DFT results

## CoSi₂(111) with an Si-Co-Si surface trilayer, originally bare, with an adsorbed I density of 0.9 atoms nm⁻², 1.10 nm² cell
r2SCAN+rVV10 results
mean Bader charge before the modification (surface Co bonded to 1 I of the added atoms): -1.03 e
mean Bader charge after the modification (surface Co bonded to 1 I of the added atoms): -0.81 e
mean length of the intact back bonds to Si before the modification (surface Co bonded to 1 I of the added atoms): 2.287 Å
mean length of the intact back bonds to Si after the modification (surface Co bonded to 1 I of the added atoms): 2.329 Å